DFT results

NEt3 adsorbed on amorphous HfO2 with 6.7 OH per nm² (not dissociated, surface concentration 0.84E14 cm-2) was studied in r²SCAN+rVV10 (remark: one small patch, and a learned potential made the glass), where its length of the shortest adsorbate-to-surface N-Hf bond equals 2.78 Å, its largest C-N bond length change, adsorbed minus free molecule equals 0.027 Å and its largest C-H bond length change, adsorbed minus free molecule equals -0.018 Å.